Simulation summary

According to DFT (PBEsol), Sb₄S₃Te₃ (No. 8) has a lowest optical phonon at the zone centre (negative if imaginary) of 24.64 cm⁻¹. According to PET-MAD-S 1.6+D3(BJ) (machine-learned potential), BiInSb₄Te₉ (No. 8) has a lowest optical phonon at the zone centre (negative if imaginary) of 37.08 cm⁻¹. At the PET-OMat-S (machine-learned potential) level, In₃Ga₂P₂As₃ (No. 160) shows a lowest optical phonon at the zone centre (negative if imaginary) of 33.92 cm⁻¹. At the PET-OMAD-S (machine-learned potential) level, VWSi4 (Cmmm) shows a lowest optical phonon at the zone centre (negative if imaginary) of 192.4 cm⁻¹. According to PET-MAD-S 1.6 (machine-learned potential), In₂Ga₃P₅ (No. 8) has a lowest optical phonon at the zone centre (negative if imaginary) of 65.20 cm⁻¹. At the MACE-MPA-0 (machine-learned potential) level, Fe5Ni (Cmmm) shows a lowest optical phonon at the zone centre (negative if imaginary) of 141.3 cm⁻¹. According to DFT (PBEsol), MgCdZnO₃ (No. 11) has a lowest optical phonon at the zone centre (negative if imaginary) of 92.15 cm⁻¹. At the DFT (PBEsol) level, In₃Al₂P₅ (No. 119) shows a lowest optical phonon at the zone centre (negative if imaginary) of 54.13 cm⁻¹.